Calculated properties

Within DFT-HSE06, LuAl3C3 [No. 148] is found to have an energy of formation of -0.27 eV/atom. V4ZnSi3 [No. 140] was studied in DFT-r2SCAN, where its density equals 5.60 g/cm³, its energy above competing phases equals 60 meV/atom, its cohesive energy equals 4.73 eV/atom and its states at Fermi level equals 0.40 per eV per atom. Within r²SCAN+rVV10, Cs8CrO5(N3)3F [No. 1] is found to have a volume of 23.2 Å³/atom. Fe3GaVO8 [No. 8] was studied in r²SCAN+U, by a search for non-collinear orders, where its net moment with spins free to turn equals 6.90 μB per formula unit. Within r²SCAN+rVV10, Fr8Te3 [No. 221] is found to have a bulk modulus of 8 GPa. the (10-10) Cs4MnCl6 surface [No. 167] was studied in r²SCAN+U+rVV10, where its surface energy equals 0.30 J/m2. Within r²SCAN+rVV10, P2S5 [No. 43] is found to have an energy of formation of -0.16 eV/atom. In the lab, P4S10 (P-1) shows a formation enthalpy of -309 kJ/mol, or -0.22876 eV/atom (298 K). The (105) surface of Ga2Ge2Te [I41/amd] was studied in DFT-r2SCAN, where its work function equals 4.60 eV.